compound; case; functional; remark; binding energy (positive if bound) relative to 2 separate atoms of interstitial H 4.7 Å into the monoclinic HfO2 (Fermi level at the VBM of monoclinic HfO2) [eV]
defect complex V_O + 2 H near the heterointerface of a monoclinic HfO2(001) film on amorphous SiO2; 0.7 Å from interface 1 in m-HfO2; r²SCAN; "one site in one model; the passivant doesn't stay bonded at the defect; a nearby site is lower; a lower state of another sort isn't counted; its depth differs with its charge; not checked against measurements"; -0.33